DFT results

- Mg$_{2}$CdZn$_{2}$Te$_{5}$ in I$\bar{4}$m2: PET-MAD-S 1.6 (machine-learned potential) volume 31.8 Å³/atom
- KGeSb in P3m1: r2SCAN hole mass (harmonic mean over directions) 0.248 m_e
- TiVZn$_{4}$ in P4/mmm: r2SCAN volume 14.1 Å³/atom
- TaCoRh$_{2}$ in P4/mmm: MACE-MPA-0 (machine-learned potential) shear modulus (Hill average) 136.5 GPa, Young's modulus (Hill average) 350.4 GPa, elastic constant C11 397.0 GPa, elastic constant C12 189.1 GPa, elastic constant C13 209.1 GPa, elastic constant C33 428.0 GPa
- NiSi2 in P4/mmm: PBEsol density of states within about 0.2 eV of the Fermi level 0.373 states/eV per atom, mean Fermi velocity 6.531 10⁵ m/s
- perovskite KTaO$_{3}$, uniaxially strained by +1.2% along [001]: GW (G0W0 from PBE) computed band gap 3.36 eV [lab value: unstrained KTaO3 (cubic perovskite, Pm-3m): band gap 3.65 eV (77 K, second of two analyses of same data, Faraday effect)]
- AsSb3Se2Te4 in R3m: r2SCAN+D3(BJ) (remark: without LO-TO splitting) highest zone-center phonon 199 cm-1
- Ag2Al in Cmc21: PBEsol density of states within about 0.2 eV of the Fermi level 0.292 states/eV per atom
- antiperovskite La$_{3}$InO: HSE06 bulk modulus 71 GPa
- LiTiNO in P$\bar{6}$m2: r2SCAN volume 10.0 Å³/atom
- TiSe in P6$_{3}$/mmc, uniaxially strained by +0.5% along [0001]: PBEsol density of states within about 0.2 eV of the Fermi level 0.543 states/eV per atom, mean Fermi velocity 2.500 10⁵ m/s, energy relative to the unstrained cell 0.177 meV/atom, uniaxial stress, positive in tension 1.014 GPa
- NbW$_{3}$RuC$_{5}$ in P3m1: PBEsol elastic constant C33 847.8 GPa, elastic constant C44 222.1 GPa, Poisson's ratio (Hill average) 0.247, longitudinal speed of sound in a polycrystal 7.203 km/s, transverse speed of sound in a polycrystal 4.176 km/s, elastic Debye temperature 633.3 K